Simulation summary

Formula	System	Functional	Remark	Result
a-SiO₂ (normal density, bond-switching model)	one H2O molecule	transition-state theory on PBE0-D3(BJ) on r²SCAN+rVV10 geometries	not checked against measurements; the glass is a bond-switching model; may hold only below about 10^4 Pa; uncertain by an order of magnitude or more; a real film may be far more permeable; in some cells a lower path may be missing	lg P at 25 °C (permeability P in mol/(m·s·Pa), dilute permeant, median over 5 cells) -19.9
porous organosilica glass (SiCOH) with Me/Si = 2/3 (simulation cell: Si₂₇C₁₈O₄₅H₅₄)	one HF molecule	transition-state theory on r²SCAN on r²SCAN+rVV10 geometries	not checked against measurements; the glass is a bond-switching model; uncertain by an order of magnitude or more; a real film may be far more permeable; in some cells the top is approximate, as no saddle converged, or a lower path may be missing, or one of the path's saddles is unconfirmed, so the barrier may be too low	lg P at 200 °C (permeability P in mol/(m·s·Pa), dilute permeant, median over 5 cells) -12.1; lg P at 400 °C (permeability P in mol/(m·s·Pa), dilute permeant, median over 5 cells) -12.4